| crystal | symmetry | system | method | remark | result |
|---|---|---|---|---|---|
| In7Te | Fm-3m | +1.6% uniaxial strain along [111] | OFR2 | doubtful: the k-mesh, or the interpolation on it, may be too coarse | density of states within about 0.2 eV of the Fermi level 0.381 states/eV per atom |
| CFe2SnW | No. 123 | on the lattice of Fe2CrCSn | r2SCAN+SOC | - | density of states within about 0.2 eV of the Fermi level 0.519 states/eV per atom; largest spin moment on one atom 2.153 μB; largest orbital moment on one atom, in size 0.065 μB |
| Au2CoO2Se2Sr2 | No. 139 | - | r2SCAN-L | - | density of states within about 0.2 eV of the Fermi level 0.227 states/eV per atom; spin polarisation near the Fermi level -68.42 %; largest spin moment on one atom 2.112 μB |
| Cu6MnMo | No. 187 | - | hybrid DFT (HSE06) | not the ground state | density of states within about 0.2 eV of the Fermi level 0.259 states/eV per atom; spin polarisation near the Fermi level -23.28 %; largest spin moment on one atom 4.446 μB |